DFT (PBEsol) run on monoclinic CsInTe3 in P21/c, no. 14 finished: hole effective mass (harmonic mean over directions) = 1.095 mₑ